DFT results

crystal & space group & method & density of states within about 0.2 eV of the Fermi level [states/eV per atom] & spin polarisation near the Fermi level [%] & largest spin moment on one atom [μB] \\
\hline
AuNi2Pt3 & P4/mmm & LDA & 1.503 & -23.95 & 0.512 \\